Computed values

We ran PET-OMAD-S (machine-learned potential) on Si2CGe (P-4m2) and found that its lowest optical phonon frequency at Γ (imaginary shown as negative) is 179.7 cm^-1.
When In2GeSiO7 (Cm) (+3% biaxial strain in the (001) plane) is calculated with MACE-MPA-0 (machine-learned potential), the strain energy Es is 11.69 meV atom⁻¹ and the half-trace of the in-plane stress tensor (compression negative) is 4.787 GPa.
When HfCo2Si (P4/mmm) (+0.5% uniaxial strain along [110]) is calculated with DFT-PBEsol, the calculated band gap Eg is 0.00 eV.
We ran hybrid DFT (HSE06) on a sheet of As2Te3 and found that its calculated band gap Eg is 1.01 eV.